Computed values

* TS1 of Si(OSiH$_3$)$_3$-OH + H2O (Si–O scission, HF-assisted, aqueous, SiO$_2$ cluster model), 3 further explicit waters, etchant at 1 mol/L, associative path; at this point: Si-O forms and 3 H transfers: B3LYP-D4/C-PCM distance between the central Si and the leaving O 1.719 Å, imaginary frequency magnitude 443 cm-1, incipient Si–O bond length 1.830 Å, angle between the forming bond and the leaving-group bond 87 deg
* second transition state in the aqueous cleavage of the Si-O bond of Si(OH)-O at a corner of the cube Si8O12, whose other corners bear H (a cluster model of SiO2) by HF2⁻, 3 further explicit waters, etchant at 1 mol/L, associative path; at this point: Si-O breaks and H transfer: B3LYP-D4/C-PCM distance between the central Si and the leaving O 2.028 Å
* the intermediate in the aqueous cleavage of the Si-O bond of Si(OH)3-OC(O)CH3 (a cluster model of deposited SiO2) by H3PO4, 3 further explicit waters, etchant at 1 mol/L, associative path; at this point: adduct: B3LYP-D4/C-PCM distance between the central Si and the leaving O 1.869 Å
* the intermediate in the aqueous cleavage of the Si-O bond of SiF-O at a bridgehead of the cage Si(OSiH2O)3SiH (a cluster model of SiO2) by H3PO4, 3 further explicit waters, etchant at 1 mol/L, associative path; at this point: adduct: B3LYP-D4/C-PCM distance between the central Si and the leaving O 1.674 Å
* reactant complex of the gas-phase silylation Cu(P(CH3)3)(acac) + Si2H6 → Cu(P(CH3)3)(SiH3) + SiH3OC(CH3)(CHC(CH3)(O)), singlet; acac: acetylacetonate: ωB97X-D3(BJ) r_Si–O (bond formed during the reaction) 2.83 Å, Mayer bond order of the new Si–O bond made by the reaction 0.04
* fourth intermediate in the aqueous cleavage of the Si-O bond of Si(OSiH3)F2-OSiH3 (a cluster model of SiO2) by acid hydrolysis with H3O⁺, 1 further explicit water, etchant at 1 mol/L, associative path; at this point: adduct: B3LYP-D4/C-PCM distance between the central Si and the leaving O 1.629 Å
* third transition state in the aqueous cleavage of the Si-O bond of Si(OH)3-OB(OH)3⁻ (a cluster model of borosilicate glass) by two HF, 3 further explicit waters, etchant at 1 mol/L, its parts already together, associative path; at this point: Si-O breaks: B3LYP-D4/C-PCM distance between the central Si and the leaving O 2.276 Å, imaginary frequency magnitude 143 cm-1
* the second transition state in the aqueous cleavage of the Si-O bond of Si(OSiH3)F2-OSiH3 (a cluster model of SiO2) by acid hydrolysis with H3O⁺, 6 further explicit waters, etchant at 1 mol/L, associative path; at this point: H transfer: B3LYP-D4/C-PCM distance between the central Si and the leaving O 1.647 Å, imaginary frequency magnitude 447 cm-1
* the intermediate in the aqueous cleavage of the Si-O bond of Si(CH3)2-O in the ring Si(CH3)2O(SiH2O)3 (a cluster model of a low-k organosilicate) by F⁻, 3 further explicit waters, etchant at 1 mol/L, associative path; at this point: adduct: B3LYP-D4/C-PCM distance between the central Si and the leaving O 1.853 Å, Si–F distance to the incoming group 1.833 Å, angle between the newly bound group and the leaving group at the reaction center 173 deg
* first transition state (TS1) along the pathway by which HF breaks the Si–O bond of Si(OH)$_3$-OSi(OH)$_3$ (a cluster representing SiO$_2$) in water, 1 further explicit water, etchant at 1 mol/L, associative path; at this point: Si-F forms and H transfer: B3LYP-D4/C-PCM distance between the central Si and the leaving O 1.662 Å, imaginary frequency magnitude 211 cm-1, incipient Si–F bond length 2.073 Å, angle between the forming bond and the leaving-group bond 83 deg
* third transition state in the aqueous cleavage of the Si-O bond of Si(OH)F2-OSi(OH)3 (a cluster model of SiO2) by F⁻ with NH4⁺, 3 further explicit waters, etchant at 1 mol/L, its parts already together, associative path; at this point: 3 H transfers: B3LYP-D4/C-PCM distance between the central Si and the leaving O 1.823 Å, imaginary frequency magnitude 580 cm-1
* the third transition state in the aqueous cleavage of the Si-O bond of Si(OSiH3)(OH)2-OH (a cluster model of SiO2) by water, 3 further explicit waters, in pure water, associative path; at this point: 2 H transfers: B3LYP-D4/C-PCM distance between the central Si and the leaving O 1.794 Å, imaginary frequency magnitude 642 cm-1
* TS3 for Si–O cleavage by H$_3$PO$_4$ in the SiO$_2$ cluster model Si(OH)F$_2$-OSiH$_3$ in aqueous solution, 1 further explicit water, etchant at 1 mol/L, associative path; at this point: Si-O breaks: B3LYP-D4/C-PCM distance between the central Si and the leaving O 2.223 Å, imaginary frequency magnitude 116 cm-1
* gas-phase Hf(CH$_3$O)$_4$ + SiH$_2$Cl$_2$ ligand-exchange product complex before dissociation into Hf(CH$_3$O)$_3$Cl and SiH$_2$ClOCH$_3$, 2S+1 = 1: ωB97X-D3(BJ) r_Si–O (bond formed during the reaction) 1.72 Å, Mayer bond order of the new Si–O bond made by the reaction 0.82
* the second intermediate in the aqueous cleavage of the Si-O bond of SiF3-OAl(OH)3⁻ (a cluster model of a silicate of Al) by acid hydrolysis with H3O⁺, 3 further explicit waters, etchant at 1 mol/L, associative path; at this point: adduct: B3LYP-D4/C-PCM distance between the central Si and the leaving O 1.712 Å
* intermediate along the hydrolytic pathway breaking the Si-O bond of Si(OH)$_2$F-OSi(OH)$_3$ (cluster model for SiO$_2$) by water in aqueous medium, no further explicit waters, etchant at 1 mol/L, associative path; at this point: adduct: B3LYP-D4/C-PCM distance between the central Si and the leaving O 1.645 Å
* third intermediate in the aqueous cleavage of the Si-O bond of SiF3-OSi(OH)3 (a cluster model of SiO2) by acid hydrolysis with H3O⁺, 2 further explicit waters, etchant at 1 mol/L, associative path; at this point: adduct: B3LYP-D4/C-PCM distance between the central Si and the leaving O 1.832 Å
* the gas-phase protolysis Si(CH3)4 + CH3OH → Si(CH3)3(OCH3) + CH4: ωB97X-D3(BJ) d(Si–O) of the new bond in the first product 1.66 Å, first-product Mayer bond order for the newly created Si–O bond 1.12, Hirshfeld stockholder charge on the first product's silicon atom 0.43 e, d(H–C) of the new bond in the second product 1.10 Å, Mayer bond index for the H-C bond formed in the second product 1.00
* second transition state in the aqueous cleavage of the Si-O bond of Si(CH3)(OH)2-OH (a cluster model of a low-k organosilicate) by acid hydrolysis with H3O⁺, 3 further explicit waters, etchant at 1 mol/L, associative path; at this point: Si-O breaks and H transfer: B3LYP-D4/C-PCM distance between the central Si and the leaving O 2.280 Å, imaginary frequency magnitude 306 cm-1
* second transition state in the aqueous cleavage of the Si-O bond of Si(OH)3-OH by water (helped by H2SO4), 3 further explicit waters, etchant at 1 mol/L, its parts already together, associative path; at this point: H transfer: B3LYP-D4/C-PCM distance between the central Si and the leaving O 1.921 Å, imaginary frequency magnitude 565 cm-1
* first intermediate in the aqueous cleavage of the Si-O bond of Si-OH at a corner of the cage Si4O6, whose other corners bear H (a cluster model of SiO2) by water (helped by H3PO4), 3 further explicit waters, etchant at 1 mol/L, associative path; at this point: adduct: B3LYP-D4/C-PCM distance between the central Si and the leaving O 1.652 Å
* TS1 for Si-O hydrolysis of SiF$_3$-OSiH$_3$ (SiO$_2$ cluster model) in water, no further explicit waters, etchant at 1 mol/L, associative path; at this point: Si-O forms: B3LYP-D4/C-PCM distance between the central Si and the leaving O 1.596 Å, imaginary frequency magnitude 49 cm-1, incipient Si–O bond length 2.331 Å, angle between the forming bond and the leaving-group bond 81 deg
* transition state 2 of the aqueous H$_3$O⁺ acid hydrolysis cleaving Si-O in Si(OSiH$_3$)(OH)$_2$-OH, a cluster representing SiO$_2$, 3 further explicit waters, etchant at 1 mol/L, associative path; at this point: Si-O breaks and H transfer: B3LYP-D4/C-PCM distance between the central Si and the leaving O 2.081 Å, imaginary frequency magnitude 344 cm-1
* first intermediate in the aqueous cleavage of the Si-O bond of Si(OH)F2-OH by HF with HCl, 3 further explicit waters, etchant at 1 mol/L, its parts already together, associative path; at this point: adduct: B3LYP-D4/C-PCM distance between the central Si and the leaving O 1.685 Å
* the transition state of the gas-phase silylation Ti(CH3CH(CH3)O)4 + Si2H6 → Ti(CH3CH(CH3)O)3(SiH3) + SiH3OCH(CH3)2, singlet path: ωB97X-D3(BJ) d(Si–O) of the forming bond 1.80 Å, Mayer bond order (MBO) of the Si–O bond being formed 0.67